First-principles data

Cu3Pd4Mg (P4/mmm) by r2SCAN -> mean Bader atomic volume of magnesium 5.1 Å^3, mean Bader atomic volume of palladium 17.5 Å^3, mean Bader atomic volume of copper 11.5 Å^3
InMnPbCl5 (C2/c) by r2SCAN+U+rVV10 -> electron mass parallel to the b-axis 0.76 m0, electron mass 17° off the ab-plane normal 0.99 m0, electron effective mass along a direction 17° from [100] 2.1 m0